Within r2SCAN+rVV10, an O vacancy near an interface of the HfO$_{2}$/SiO$_{2}$/Si(001) stack (0.7 Å into the amorphous SiO2 from interface 1, the upper (001) face of Si against SiO2, total charge 0, reaction: Si-Si + HF → Si-F + H-Si) (remark: one path at one site in one model; an end point may not be fully relaxed; not checked against measurements) is found to have a transition-state energy relative to the isolated neutral site and gas-phase HF of 0.67 eV and an energy of the reaction-path end point relative to the neutral site and HF at infinite separation of -2.10 eV. regular Hf-O bond near the a-HfO$_{2}$/a-In$_{2}$O$_{3}$ interface (2.0 Å into the amorphous HfO2 from interface 1, total charge 0, reaction: among the atoms of Hf-O + HF, a step that breaks O-H and forms O-H) was studied in HSE06 (remark: one path at one site in one model; a more direct path may be much lower; an end point may not be fully relaxed; more than one step, with one saddle converged; not checked against measurements), where its transition-state energy relative to the isolated neutral site and gas-phase HF equals -0.05 eV. regular Zn-O bond near the a-HfO$_{2}$/a-InGaZn$_{4}$O$_{7}$ interface (0.2 Å into the amorphous HfO2 from interface 1, total charge 0, reaction: among the atoms of Zn-O + HF, a step that breaks Zn-O, Zn-O, Hf-O, Hf-F, Hf-O, Hf-O, Hf-F, Hf-O and O-H and forms Ga-O, Hf-O, Hf-O, Hf-O, Hf-F, Hf-F and O-H) was studied in r2SCAN (remark: one path at one site in one model; a more direct path may be much lower; not checked against measurements), where its transition-state energy relative to the isolated neutral site and gas-phase HF equals 0.40 eV. an O vacancy near the interface of SiO2 on Si(001) (0.0 Å into the Si from interface 1, total charge 0, reaction: Si-Si + HF → Si-F + H-Si) was studied in HISS (remark: one path at one site in one model; an end point may not be fully relaxed; more than one step, with one saddle converged; not checked against measurements), where its transition-state energy relative to the isolated neutral site and gas-phase HF equals 1.69 eV. regular Ga-O bond near the a-HfO$_{2}$/a-InGaZnO$_{4}$ interface (1.4 Å into the amorphous InGaZnO4 from interface 1, total charge 0, reaction: among the atoms of Ga-O + HF, a step that breaks Ga-O, In-O, In-O, In-O, In-F, In-O, In-O, Zn-O, Zn-O, O-Hf, O-Hf and Hf-O and forms Ga-F, Ga-O, Ga-O, Ga-O, In-O, In-O, In-O, In-O, Zn-O, O-Hf, Hf-O, Hf-O and Hf-H) was studied in r2SCAN+rVV10 (remark: one path at one site in one model; a more direct path may be much lower; may include a change elsewhere in the stack; not checked against measurements), where its transition-state energy relative to the isolated neutral site and gas-phase HF equals -0.03 eV. regular Al-O bond near the a-Al$_{2}$O$_{3}$/a-InGaZn$_{4}$O$_{7}$ interface (1.3 Å into the amorphous Al2O3 from interface 2, total charge 0, reaction: among the atoms of Al-O + HF, a step that breaks Ga-O, In-O, Zn-F, Zn-O, O-Al, O-H, Al-O and Al-O and forms In-O, Zn-O, O-Al, O-H, O-Al, Al-O, Al-F and Al-F) was studied in r2SCAN+rVV10 (remark: one path at one site in one model; a more direct path may be much lower; more than one step, with one saddle converged; not checked against measurements), where its transition-state energy relative to the isolated neutral site and gas-phase HF equals 1.41 eV. a regular Hf-O bond near the interface of amorphous HfO2 on amorphous InGa3Zn2O8 (1.6 Å into the amorphous HfO2 from interface 2, total charge 0, reaction: Hf-O + HF → Hf-F + H-O) was studied in r2SCAN+rVV10 (remark: one path at one site in one model; a doubtful saddle; no saddle lies above both ends; more than one step, with one saddle converged; not checked against measurements), where its transition-state energy relative to the isolated neutral site and gas-phase HF equals 0.36 eV.